formula & symmetry & case & functional & remark & result \\
\hline
amorphous indium gallium zinc oxide with an atomic ratio of In:Ga:Zn = 2:3:1 & - & In atom (bonded to 5 O; 3.99 Å from the defect) at an O vacancy holding one H (charge +1; as H on metal; the missing O was bonded to 1 In and 2 Ga; nearest metals Ga at 1.7 Å, In at 2.0 Å, Ga at 2.8 Å, Ga at 2.9 Å and Ga at 3.3 Å) & LAK on r2SCAN geometries & such values missed their lab check, which had only other elements; a learned potential made the glass & quadrupole coupling C_Q of ¹¹⁵In 152 MHz \\
fluorinated bixbyite In2O3(111), with 10.1 F per nm² & - & etch step *InF4 + *O + HF(g) + HF(g) → *InF4-F + *O-H + HF(g) (HF splitting its H-F bond over InF4 and O, with a second HF as the proton's relay), 1.78 nm² cell & r2SCAN+rVV10 & not checked against measurements; other bonds change too; the surface has many forms, and lower ones may exist & co-adsorption energy of both molecules before reaction (negative if bound) -2.22 eV \\
splitting of SiH3SiH2SiH2* into SiH2SiH2* and SiH3* on the tetragonal WSi2(112) surface with silicon as the outermost layer & - & - & r2SCAN+rVV10//rev-vdW-DF2 & not checked against measurements & reaction energy (each species adsorbed separately) -1.04 eV \\
gaseous Hf(OH)3⁻ & - & singlet, anion of: trihydroxohafnium & ωB97X-D3(BJ) & - & Hirshfeld charge on the Hf atom 0.06 e; Hirshfeld charge on each hydroxo ligand -0.35 e \\
HfF4(100) & - & top Hf atom (originally bonded to 6 F) carrying 2 acnac (the surface has 2 F fewer; acnac = 4-iminopent-2-en-2-olate), 1.52 nm² surface cell & r2SCAN+rVV10 & a state may be metastable & Bader charge of the Hf atom 2.84 e; total Bader charge of the ligands -1.04 e; outward displacement of the Hf atom 0.24 Å; length of the Hf atom's shortest bond to the surface 2.09 Å; number of the Hf atom's remaining bonds to the surface 5 \\
β-Ga2O3 & C2/m & Si migration by the vacancy mechanism, path: the lowest for long-range travel within one plane, on Ga's site, paired with a vacancy of Ga, charge -2 & DFT (r2SCAN) & depends on the cell's size; not checked against measurements & migration barrier 3.13 eV \\
diamond (carbon) & - & As-vacancy complex (As_C–Vac_C), charge 0, spin 1/2, about C2h symmetry, nucleus: C with 3 C at 1.51 to 1.55 Å and 1 As at 1.99 Å, 2.74 Å from the atom with the most spin, mean of 2 alike & DD-PBE0 on HSE06 geometries & - & isotropic ¹³C hyperfine coupling a -14.4 MHz; axial ¹³C hyperfine coupling b (A∥ = a + 2b) -1.85 MHz; net spin on the atom (in its Voronoi cell) -0.015 electrons \\
amorphous indium gallium zinc oxide with an atomic ratio of In:Ga:Zn = 2:1:1 & - & Zn atom (bonded to 4 O; 3.81 Å from the defect) at interstitial H (charge -1; as H on metal; nearest metals Zn at 1.6 Å, In at 2.1 Å, Ga at 2.7 Å, Zn at 2.8 Å and In at 3.2 Å) & DFT (r2SCAN) & not checked against measurements; a learned potential made the glass; usually not the lowest form at this charge; without the cell's charged background, about 0.2 eV higher per unit of positive charge; with the core hole its sign may differ & initial-state Zn 1s binding-energy shift (relative to its element's mean in the defect-free film) -0.12 eV; initial-state Zn 1s binding-energy shift (relative to the same atom without the defect) -0.01 eV \\
COOH adsorbate on the Al/Sc-terminated Al3Sc(111) facet & - & - & r2SCAN+rVV10//rev-vdW-DF2 & the same calculation in rev-vdW-DF2 missed its lab check & formation energy (against H2O(g), CH4(g) and H2(g)) 1.34 eV \\
zinc-blende SiGe & F-43m & B on Si's site next to a vacancy of Ge, an ordered alloy, net spin 1 μB at charge 0 and 0 μB at charge -1 & DD-r2SCAN & the same atoms are lower as another defect; the spin is unsure; a lower electronic state was found; such values missed their lab check & relaxation energy (charge 0, from the geometry of charge -1) 0.25 eV; Huang Rhys factor (charge 0, from the geometry of charge -1) 19; effective phonon energy (charge 0, along the 0/-1 configuration coordinate) 13 meV; relaxation energy (charge -1, from the geometry of charge 0) 0.31 eV; Huang Rhys factor (charge -1, from the geometry of charge 0) 22; effective phonon energy (charge -1, along the 0/-1 configuration coordinate) 14 meV \\
monoclinic hafnia & - & N–N defect pair (N_i–N_i), q = 0, point group C1 & DFT (r2SCAN) & - & bond length N-N (at the defect) 1.127 Å; net spin moment 0 μB \\
a-InGaZnO4 (cooling rate 3 K/ps) & - & 24 Zn atoms, defect-free quenched configuration #7 & LAK on r2SCAN geometries & such values missed their lab check; a learned potential made the glass & mean size of the quadrupole coupling C_Q of ⁶⁷Zn (over all) 21.4 MHz; mean size of the quadrupole coupling C_Q of ⁶⁷Zn (over the 21 bonded to 4 O) 22.2 MHz; mean size of the quadrupole coupling C_Q of ⁶⁷Zn (over the 3 bonded to 5 O) 15.8 MHz \\
gas-phase reaction Hf(N(CH3)2)4 + SiH(NH2)3 → HfH(N(CH3)2)3 + Si(NH2)3(N(CH3)2) & - & second reactant: a molecular model of a hydride on nitride; surface modeled: silicon nitride & ωB97X-D3(BJ) & - & Hf-H distance (new bond in the first product) 1.90 Å; Hf-H Mayer bond order (new bond in the first product) 0.98; Hirshfeld charge on the Hf in the first product 0.61 e; Si-N distance (new bond in the second product) 1.72 Å; Si-N Mayer bond order (new bond in the second product) 1.11; Hirshfeld charge on the Si in the second product 0.47 e \\
gaseous TiCl(NH2)2⁺ & - & cation of: diamidochlorotitanium & ωB97M-V//ωB97X-D3(BJ) & - & ground-state spin multiplicity 1 \\
bare α-MoO3(010) & - & ligand transfer O* + Hhfac → O-H* + hfac*, which hands hfac to a top Mo atom (originally bonded to 6 O), 1.29 nm² cell & ωB97M-V//r2SCAN+rVV10 & not checked against measurements; a surface atom is also pulled from its site; the slab may be too thin & reaction energy (from the separated reactants to the product) 0.66 eV \\
amorphous SiO2 surface with 4.1 OH groups per square nanometer & - & reaction O-H* + WF6 → O-WF5* + HF (first ligand exchange), 1.45 nm² supercell & transition-state theory on rev-vdW-DF2//r2SCAN+rVV10 & r2SCAN+rVV10 missed its lab check on barriers; one patch of a glass that a learned potential made; the products lie above the transition state & log10 of the rate constant of crossing the barrier in s⁻¹ (from the adsorbed state, 300 °C) 6.2; log10 of the rate constant of crossing the barrier in s⁻¹ (from the adsorbed state, 400 °C) 7.0 \\